{"compound": "CdZn5O6", "space_group": "Pm", "system": "Y-for-Zn substitution (site 4 of 5), 1 in 10", "method": "r²SCAN", "length of lattice vector a [Å]": 5.766, "b lattice parameter [Å]": 3.301, "unit cell dimension c [Å]": 8.204, "mean distance between the dopant and its 4 nearest neighbours [Å]": 2.132, "ΔV_atom/V_atom [%]": 4.502}
{"compound": "Ga3AlN2As2", "space_group": "Cm", "method": "r²SCAN", "length of lattice vector a [Å]": 13.47, "b lattice parameter [Å]": 3.547, "unit cell dimension c [Å]": 6.187}
{"compound": "Pt4NiCu11", "space_group": "Fmmm", "method": "r²SCAN", "length of lattice vector a [Å]": 7.356, "b lattice parameter [Å]": 7.358, "unit cell dimension c [Å]": 14.69}
{"compound": "Pt4AgTe8", "space_group": "I-4m2", "system": "Se substituting for Te (4-fold site), 1 in 16", "method": "r²SCAN", "length of lattice vector a [Å]": 7.994, "unit cell dimension c [Å]": 11.31, "mean distance between the dopant and its 4 nearest neighbours [Å]": 2.617, "ΔV_atom/V_atom [%]": -1.379}
{"compound": "ordered Sn0.125Si0.875", "space_group": "P2/m", "system": "As-for-Si substitution (site 5 of 7), 1 in 28", "method": "r²SCAN", "length of lattice vector a [Å]": 6.852, "b lattice parameter [Å]": 3.957, "unit cell dimension c [Å]": 13.06, "mean distance between the dopant and its 4 nearest neighbours [Å]": 2.518, "ΔV_atom/V_atom [%]": 0.239}
{"compound": "Sc2Pd", "space_group": "Fd-3m", "system": "Co substituting for Pd, 1 in 8", "method": "r²SCAN", "length of lattice vector a [Å]": 12.40, "mean distance between the dopant and its 12 nearest neighbours [Å]": 2.981, "ΔV_atom/V_atom [%]": -1.186}
{"compound": "In4BiTe3", "space_group": "I4/mmm", "system": "P-for-Te substitution (site 1 of 2), 1 in 12", "method": "r²SCAN", "length of lattice vector a [Å]": 6.213, "unit cell dimension c [Å]": 12.29, "mean distance between the dopant and its 6 nearest neighbours [Å]": 2.850, "ΔV_atom/V_atom [%]": -2.167}
{"compound": "Sn5BiSe6", "space_group": "C2/m", "method": "r²SCAN", "length of lattice vector a [Å]": 7.207, "b lattice parameter [Å]": 12.70, "unit cell dimension c [Å]": 7.644, "calculated density [g/cm^3]": 6.421, "mean NN distance [Å]": 2.985, "conventional unit-cell parameter β [°]": 109.3}